{"formula": "BeLi2SiO4", "sg": "#7", "case": "electron transport", "xc": "HSE06 + spin-orbit coupling", "Seebeck coefficient at 300 K (doping 1e+18 per cm³) [μV/K]": -419, "Seebeck coefficient at 300 K (doping 1e+19 per cm³) [μV/K]": -227, "Seebeck coefficient at 300 K (doping 1e+20 per cm³) [μV/K]": -76}